Simulation summary

amorphous InGaZnO4, O atom (bonded to 1 In, 2 Ga and 1 Zn; 3.14 Å from the defect) at an O vacancy holding one H (charge +1; as H on metal; the missing O was bonded to 1 In, 1 Ga and 2 Zn; nearest metals Ga at 2.0 Å, Zn at 2.2 Å, Zn at 2.4 Å, In at 3.0 Å and Ga at 3.1 Å); DFT (r2SCAN) (remark: not checked against measurements; a learned potential made the glass; without the cell's charged background, about 0.2 eV higher per unit of positive charge; with the core hole its sign may differ); initial-state O 1s binding-energy shift (relative to its element's mean in the defect-free film) 0.65 eV; initial-state O 1s binding-energy shift (relative to the same atom without the defect) 0.12 eV
gas-phase reaction TeClBr → TeCl + Br; CCSD(T)//PBE0-D3(BJ) (remark: spin-orbit coupling is treated only roughly); bond dissociation enthalpy at 298 K 198.3 kJ/mol
Si(100)-(2×1):H (one H on each dimer atom) with 1.7 H per nm² replaced by Cl, reaction H(surface) + 1/2 Cl2(g) → Cl(surface) + 1/2 H2(g), A = 1.18 nm² per surface cell; rev-vdW-DF2//r²SCAN+rVV10 (remark: r2SCAN+rVV10 missed its lab check on metals); mean reaction energy (from zero up to this coverage) -1.71 eV
RuO2(OH)2⁻(g) → RuO(OH)2⁻(g) + O(g); ωB97M-V//ωB97X-D3(BJ) (remark: not checked against measurements; unsure, as CCSD(T) disagrees); dissociation energy at 0 K 4.37 eV
isolated C⁰–Hg⁰ atom pair, lowest state found, head-on (180° c.m. scattering), c.m. energies; scalar-relativistic PBE0 (remark: not checked against measurements); distance of closest approach (at 1000 eV) 0.4571 Å; distance of closest approach (at 3000 eV) 0.303 Å
amorphous mixed oxide of indium, gallium and zinc in the atomic proportions 5:1:3, metal with the most spin at an O vacancy (charge +1); HSE06 on r²SCAN geometries (remark: not checked against measurements; a learned potential made the glass; this method's Ga and In couplings were 30 to 70% too small in two measured radicals; the isotropic part lacks core polarization; such forms are almost never the stable ones; most sites may ionize in a larger cell; some sites aren't minima in HSE06; some sites ionize in HSE06); isotropic ¹¹⁵In hyperfine coupling (mean over 7 sites where that is In) 2645 MHz; isotropic ¹¹⁵In hyperfine coupling (lowest of 7 sites where that is In) 863 MHz; isotropic ¹¹⁵In hyperfine coupling (highest of 7 sites where that is In) 4430 MHz; scatter (1σ) of the isotropic ¹¹⁵In hyperfine coupling (over 7 sites where that is In) 1360 MHz; isotropic ¹¹⁵In hyperfine coupling (mean over the 4 sites where it's bonded to 4 O) 2726 MHz; isotropic ¹¹⁵In hyperfine coupling (mean over the 3 sites where it's bonded to 5 O) 2538 MHz
Ru in P63/mmc, Ag on Ru's site at the top of the slip by 1/3[1-100] on (0001); RPBE on r²SCAN geometries (remark: not checked against measurements; the reference site may not be converged); segregation energy (on the site nearest the fault plane, negative if bound) -0.697 eV
a-SiO2 with an OH site density of 4.1 sites/nm², reaction [C5H13O2Si]* + Ru(PhEt)(Et-chd) → [C5H13O2Si]Ru(PhEt)* + Et-chd (Ru(PhEt)(Et-chd) = (1-ethyl-1,4-cyclohexadiene)(ethylbenzene)ruthenium) at a full inhibitor layer of trimethoxy(propyl)silane (bound by Si(nPr)(OMe)3 + H* → SiC5H13O2* + CH4O; 2.8 per nm²), supercell area 1.45 nm², p_gas = 10 Pa; transition-state theory on rev-vdW-DF2//r²SCAN+rVV10 (remark: not checked against measurements; from a constrained structure, not a true saddle; one patch of a glass that a learned potential made; the constraint may raise the top; the slab has a lower form; the true top may be higher; with estimated vibrations); log10 of the reaction probability per collision (250 °C) -31.4
amorphous HfO2 with 6.7 OH per nm², (cyclopentadienyl)tris(dimethylamido)hafnium adsorbed on a full inhibitor layer of butanethiol (bound by BuSH + OH* → C4H9S* + H2O; 3.3 per nm²), 1.19 nm² cell, gas at 10 Pa; transition-state theory on r²SCAN+rVV10 (remark: not checked against measurements; one patch of a glass that a learned potential made; with estimated vibrations); log10 of the equilibrium fractional coverage by the intact molecule, ignoring reactions (250 °C) -8.0
C at the Σ11 (113) symmetric tilt grain boundary about [1-10] in bcc Mo, areal solute density 1/0.99 nm⁻²; RPBE (remark: only its sign in r2SCAN was checked against measurements); Rice-Wang change in the work of separation per solute atom (negative if embrittling) (solute at its most stable site on either fracture surface) 0.60 eV
GaN, As incorporated on the N sublattice next to a Ga monovacancy, spin-polarized, total moment 1 μB at charge state 0 and 0 μB at charge state -1; DD-r²SCAN (remark: the same atoms are lower as another defect; it has rearranged away from the named sites; one charge is never the lowest (negative U); such values missed their lab check); vertical photoionization energy (electron release from charge -1) 2.16 eV; vertical emission energy if radiative (hole capture at charge -1) 1.53 eV
zincblende SiGe in F-43m, Si monovacancy, alloy with ordered site occupancy, spin-only moment 3 μ_B at charge state -1, 2 μ_B at charge state -2; hybrid DFT (HSE06) (remark: the spin is unsure; such values missed their lab check); relaxation energy (charge -1, from the geometry of charge -2) 0.19 eV; Huang Rhys factor (charge -1, from the geometry of charge -2) 15; effective phonon energy (charge -1, along the -1/-2 configuration coordinate) 13 meV; relaxation energy (charge -2, from the geometry of charge -1) 0.14 eV; Huang Rhys factor (charge -2, from the geometry of charge -1) 12; effective phonon energy (charge -2, along the -1/-2 configuration coordinate) 12 meV